Computed values

Crystal	Space group	System	Theory	Remark	Surface energy per unit area [J/m2]
ReNb7Ta7RhO40(001) slab	P1	-	r2SCAN	-	0.7
ScAg3Sb2S6(11-23) slab	R3	-	r²SCAN+rVV10	-	0.4
La8Rb8Cs16H4OF42(110) slab	P1	-	r2SCAN	perhaps lowered by a distortion	0.2
Sr12Ge3SiO8(301) slab	I23	-	r2SCAN	may be polar	0.9
CdNa2(10-13) slab	P63/mmc	-	r²SCAN+rVV10	-	0.2
Hg2AgBa2RbSe2S2F2(021) slab	C2/m	-	r2SCAN	-	0.3
BeIr4Fe2Mg(105) slab	I41/amd	-	r2SCAN	-	2.5
Mo3Pd25In4	Pm-3m	(110) surface	r2SCAN	-	1.8
CdP2O6N2H6	P3	(01-11) surface	r²SCAN+D4	-	0.7
Pt5Nb3Ti4B15(0001) slab	P3m1	-	r2SCAN	-	1.9
Ni3Ce(10-11) slab	P63/mmc	spin polarisation off	r²SCAN+rVV10	-	1.9
NiAs-type nickel bismuthide(11-23) slab	-	spin polarisation off	r2SCAN	-	0.8
ScNi3	Pmc21	(100) surface	r2SCAN	-	2.0
Hf22LiRb7Te48(001) slab	P1	-	r²SCAN+rVV10	-	0.3
GaPd2Si(10-2) slab	P21	-	r2SCAN	-	0.9
NiCu2Si(331) slab	F-43m	spin polarisation off	r2SCAN	-	1.6
GaGe2Si15Te2(023) slab	Cmc21	-	r²SCAN+D4	may be polar	1.4
Al2Hf(331) slab	Fd-3m	-	r2SCAN	-	1.9
GaZn2F7(131) slab	P-1	-	r2SCAN	-	0.6
Zr6Ni7Sn6	P-4m2	(001) surface, no spin	r2SCAN	-	1.8
Pd2Ta(103) slab	I4/mmm	-	r2SCAN	-	2.4
VTiLa2NaKO8(110) slab	P4mm	-	r2SCAN	-	1.0
AlF3	Pm-3m	(110) surface	r2SCAN	-	0.8
WNaS3(1-10) slab	P-1	-	r²SCAN+rVV10	-	0.3